DFT results

compound & system & functional & remark & formation energy in charge state +1 [eV] & formation energy in charge state 0 [eV] & formation energy in charge state -1 [eV] \\
\hline
amorphous Al2SiO5 & Y on Al's site, mean over sites, Fermi level at the valence band's top, against hcp Y and fcc Al & r2SCAN & the same calculation in HSE06 failed its lab check; a learned potential made the glass & -1.33 & -1.49 & 3.23 \\